First-principles data

formula; theory; remark; result
P42/mnm GeO2(100) on Pm-3m BaSnO3(100); r2SCAN+rVV10 with HSE06 band edges; -; "ΔEv (GeO2 relative to BaSnO3) -0.19 eV; ΔEc (GeO2 relative to BaSnO3) 0.97 eV"
TaN on diamond(110); r2SCAN with HSE06 band edges; this method failed its lab check; "Schottky barrier Φn 4.03 eV; Schottky barrier Φp 1.27 eV"
RhGa on GaN(0001); r2SCAN; -; interfacial energy γ 1.91 J m-2
bcc Li(100)/λ-LaBO3(101) interface; r2SCAN+rVV10; -; "shortest interatomic distance across the interface 1.91 angstrom; dipole-induced potential shift at the interface 1.76 eV"
Fm-3m HoAs(100) on I4/mmm Tb2O2Te(103); r2SCAN+rVV10; this method failed a lab check: work of separation; work of interfacial separation 1.51 J m-2
zinc-blende BeTe(110)/tetragonal ZnSnP2(110) junction, fit 3; r2SCAN+rVV10 with dielectric-dependent hybrid r2SCAN band edges; this method missed its lab check; "ΔEv (BeTe relative to ZnSnP2) -0.14 eV; ΔEc (BeTe relative to ZnSnP2) 0.80 eV"
4H SiC(11-20)/rock-salt KF(100) junction; r2SCAN+rVV10 with HSE06 band edges; -; "ΔEv (SiC relative to KF) 5.76 eV; ΔEc (SiC relative to KF) 0.51 eV"
tetragonal TiAl(101)/cubic LuMg(110) interface; r2SCAN+rVV10; -; "work of interfacial separation 2.66 J m-2; shortest interatomic distance across the interface 2.68 angstrom; work function of TiAl minus that of LuMg 0.50 eV"
ScB2 on F-terminated diamond(110); r2SCAN with HSE06 band edges; this method failed its lab check; "Schottky barrier Φn 1.40 eV; Schottky barrier Φp 3.90 eV"
Rh(111) on a MgO(110) substrate; r2SCAN+rVV10 with HSE06 band edges; -; Schottky barrier Φn 3.32 eV
Tl(0001) on a ZrSiO4(100) substrate; r2SCAN+rVV10; this method failed a lab check: a work of adhesion's change between two substrates; "work of separation (WoS) 0.49 J m-2; work of adhesion Wad (at most 2γ_metal) 0.49 J m-2; θc 87 deg"
L21 Co2MnSn(111)/trigonal BaMg2P2(0001) interface; r2SCAN+rVV10; this method failed a lab check: work of separation; work of interfacial separation 3.14 J m-2
Co(0001) on a SnO2(101) substrate; r2SCAN+rVV10; -; interfacial separation 1.49 angstrom
Ag(111) on MoSi2(110) (molybdenum disilicide structure); r2SCAN+rVV10; -; "work of separation (WoS) 2.16 J m-2; work of adhesion Wad (at most 2γ_metal) 2.16 J m-2; θc 42 deg; interfacial separation 2.38 angstrom"
Mo5Si3/Si(111) Schottky junction, with segregated N; r2SCAN; -; interfacial energy γ 1.06 J m-2
Ir(001) on an YOF(0001) substrate; r2SCAN+rVV10; this method failed a lab check: a work of adhesion's change between two substrates; "work of separation (WoS) 0.55 J m-2; work of adhesion Wad (at most 2γ_metal) 0.55 J m-2; θc 148 deg"